DFT results

DFT-PBE gives an atomically thin sheet of Bi1 In2 Sb1 Te6 (remark: doubtful) an E<sub>vac</sub> − E<sub>CBM</sub> of 5.11 eV.
DFT-PBE predicts that the (010) surface of Ba6SiGeI4 (space group Fdd2) (10.7 Å film) has an average nearest-neighbor distance of 3.323 Å, a film thickness t from the outermost nuclear positions of 7.349 Å and a shortest interatomic distance d<sub>min</sub> of 3.075 Å.
DFT-PBE predicts that the (111) surface of SrH2 (space group Fm-3m) (10.2 Å film) has a surface energy σ of 0.30 J/m².
DFT-PBEsol predicts that a neutral Li interstitial in Ge3Sn (space group P-4m2) (32-atom cell, Ge-rich) has an E<sub>form</sub> of -0.17 eV.
LDA (VWN) predicts that the (111) Cu3Au-type VPt<sub>3</sub> surface (slab thickness = 6.8 Å) has a net magnetic moment μ of 0.22 μB per atom.
DFT (LDA) gives trigonal Al2 B3 In1 N6 (space group No. 157) a hole effective mass (harmonic mean over directions) of 0.912 m0 and a largest normal-mode wavenumber at the simulation cell's Brillouin-zone center of 1058 1/cm.
PET-OMat-S (machine-learned potential) predicts that Ga on the Si site in willemite-II Si<sub>3</sub>N<sub>4</sub> (1 in every 12 substituted) has a substitution energy E<sub>sub</sub> of 2.67 eV.
MACE-MPA-0 (machine-learned potential) predicts that trigonal Ge3 Si4 Sn1 (space group No. 156) has an atomic volume of 23.3 Å³/atom.
DFT-PBE gives Al on the Hf site in rhombohedral Ge2 Hf1 Sn1 (space group No. 160) (1 in every 7 substituted) an a-axis length of 4.301 Å, a unit cell dimension c of 21.76 Å, a mean dopant–neighbour distance over the 4 closest atoms of 2.545 Å and a relative change in mean atomic volume of -1.502 %.
SevenNet-0 (machine-learned potential) gives the (110) alpha′-CoFe surface (slab thickness = 11.9 Å) a surface energy σ of 1.99 J/m².
DFT-PBEsol predicts that LiCo2O4 (space group P2/m) has a maximum site-projected spin moment of 0.476 Bohr magnetons.
DFT (LDA) gives a film, in (110) orientation, of B1 P1 (thickness: approx. 8 Å) an a-axis length of 3.173 Å, a cell length b of 4.487 Å, an average nearest-neighbor distance of 1.905 Å and a thickness between the outermost atoms of 6.627 Å.
DFT-PBE predicts that Ni on the Cu site in C15 MgCu<sub>2</sub> (1 in every 16 substituted) has a substitution energy E<sub>sub</sub> of -0.09 eV.
rVV10 predicts that trigonal S1 Se7 Sn4 (space group No. 156) (remark: doubtful: the gap is so narrow that the bands may be inverted) has a hole effective mass (harmonic mean over directions) of 0.580 m0.
HSE03 predicts that the (010) m-HfO<sub>2</sub> surface (slab thickness = 5.2 Å) has an ionization potential of 4.75 eV.
DFT-PBE predicts that the (11-20) surface of SrPtAs (space group P63/mmc) (8.6 Å film) has a surface energy σ of 0.85 J/m².
DFT (LDA) gives the neutral Al vacancy (next to 6 Al, 3 Co and 3 Cu) in trigonal Al6 Co1 Cu2 Ni1 (space group No. 156) (30-atom supercell, referenced to the pure elements) (remark: doubtful: it includes the strain energy of another functional's geometry) an E<sub>form</sub> of 3.08 eV.
HSE06@PBE predicts that alpha-cristobalite-like CO2 (space group P41212) has a theoretical min. direct gap of 9.185 eV.
LAK predicts that an atomically thin sheet of α-SnSe (space group No. 62) (1-layer) (remark: doubtful) has a hole effective mass (harmonic mean over directions) of 0.130 m0.
MACE-MPA-0 (machine-learned potential) gives tetragonal Ga3 In5 N8 (space group No. 81) a bulk modulus B<sub>0</sub> of 128 GPa.
HSE06@PBE gives the (101) tetragonal Bi2 O2 Se1 surface (space group No. 139) (slab thickness = 7.4 Å) a theoretical E<sub>g</sub> of 2.54 eV.
DFT (r2SCAN) predicts that the (111) L12 Fe<sub>3</sub>Ge surface (slab thickness = 4.2 Å) (remark: doubtful: it includes the strain energy of another functional's geometry) has a surface energy σ of 1.73 J/m².
DFT-PBEsol gives the (10-10) trigonal Cr1 Mn3 Te4 surface (space group No. 164) (slab thickness = 7.1 Å) (remark: not the ground state; doubtful) a net magnetic moment μ of 1.91 μB per atom.
DFT-PBE predicts that normal spinel Zn<sub>2</sub>SnO<sub>4</sub> (space group No. 227) has an atomic volume of 12.0 Å³/atom.
vdW-DF-C09 predicts that the neutral S vacancy in orthorhombic O3 Pb2 S1 Sr2 (space group No. 42) (32-atom supercell, referenced to the pure elements) has an E<sub>form</sub> of 3.31 eV.
DFT-PBEsol predicts that the (0001) surface of trigonal Te (space group P3221) (9.9 Å film) has a WF of 4.60 eV. In experiments on Te (A8, P3121), the work function is 4.76 eV (photoelectric).
DFT-PBEsol gives Sr on the Ba site in tetragonal Ba2 O6 Ru1 Zr1 (space group No. 123) (1 in every 8 substituted) (remark: doubtful) a substitution energy E<sub>sub</sub> of 0.19 eV.
PW91 gives a (100) film of Mn2As (about 7 Å thick) a net magnetic moment μ of 1.74 μB per atom.
PBE+D3(BJ) gives a sheet of Mo4ReS10 (space group Cm) (1 layer) a theoretical E<sub>g</sub> of 0.00 eV.
HSE06@PBE gives a neutral Ge vacancy in α-quartz GeO2 (space group P3221) (27-atom cell) a theoretical highest occupied to lowest unoccupied eigenvalue gap of 2.113 eV, a net spin magnetisation per cell of 4 Bohr magnetons and a maximum site-projected spin moment of 0.615 Bohr magnetons.
MACE-MPA-0 (machine-learned potential) predicts that orthorhombic Ga1 Sb1 Ti1 (space group No. 43) (remark: without LO-TO splitting) has a highest-frequency Γ mode without LO–TO splitting of 195 1/cm.
PET-OMat-S (machine-learned potential) predicts that L12 TiNi<sub>3</sub> has a formation energy from the elements of -0.47 eV per atom. When TiNi3 (P63/mmc) is measured, the formation enthalpy is -138.8 kJ/mol (298 K).